SiOCH model surface of methylated a-SiO2 (2.8 Si-CH3/nm², 1.4 OH/nm²), reaction OH* + BuPO3H2 → O2P(OH)Bu* + H2O (BuPO3H2 = butylphosphonic acid), surface cell area 1.45 nm² / ωB97M-V//r2SCAN+rVV10 with a CCSD(T) cluster correction (remark: r2SCAN+rVV10 missed its lab check on barriers; one patch of a glass that a learned potential made; the slab may have a lower form) / transition-state level, with the zero of energy at the separated reactants: -0.44 eV
clean W(110) surface, reaction Ru(PhEt)(Et-chd) → C16H21Ru* + H* (by C-H scission; Ru(PhEt)(Et-chd) = (1-ethyl-1,4-cyclohexadiene)(ethylbenzene)ruthenium), surface cell area 1.13 nm² / RPBE//r2SCAN+rVV10 (remark: r2SCAN+rVV10 missed its lab check on barriers; crowded by its periodic images) / transition-state level, with the zero of energy at the separated reactants: -0.96 eV
clean Ru(0001) surface, reaction [C4H11O3P]* + Ru(tmm)(CO)3 → [C4H11O3P]Ru(tmm)(CO)2* + CO (Ru(tmm)(CO)3 = tricarbonyl(trimethylenemethane)ruthenium) at a full inhibitor layer of butylphosphonic acid (bound by BuPO3H2 → PC4H10O3* + ½ H2; 5.7 per nm²), surface cell area 1.57 nm² / r2SCAN+rVV10 (remark: not checked against measurements; from a constrained structure, not a true saddle; the reference layer relaxed to a lower form) / transition-state level, with the zero of energy at the separated reactants: 6.20 eV / activation barrier from the adsorbed state: 6.60 eV
bare (100) face of TiN, reaction Ru(EtCp)(dmpd) → Ru(EtCp)* + dmpd* (Ru(EtCp)(dmpd) = (2,4-dimethylpentadienyl)(ethylcyclopentadienyl)ruthenium) at a full inhibitor layer of butanethiol (bound by BuSH → C4H9S* + ½ H2; 5.6 per nm²), surface cell area 1.78 nm² / r2SCAN+rVV10 (remark: not checked against measurements; a surface atom is drawn up, over an unknown barrier; its electronic state is in doubt; the inhibitors move aside, over an unknown barrier; the reference layer relaxed to a lower form; the top may be a constrained point on the way into the layer) / transition-state level, with the zero of energy at the separated reactants: 7.62 eV / change in transition-state energy on inhibition, inhibited minus uninhibited, most favourable site on each surface: 7.53 eV